β-LiPb (Pm-3m) | r2SCAN+rVV10, harmonic | lowest optical phonon at Γ (negative if imaginary) by r2SCAN 253 cm⁻¹ | highest phonon at Γ without the LO shift by r2SCAN 253 cm⁻¹ | lowest phonon among the waves that double the cell (negative if imaginary) by r2SCAN -31 cm⁻¹ | most imaginary phonon (negative, or 0 if there is none) by r2SCAN -31 cm⁻¹ | top of the phonon spectrum by r2SCAN 271 cm⁻¹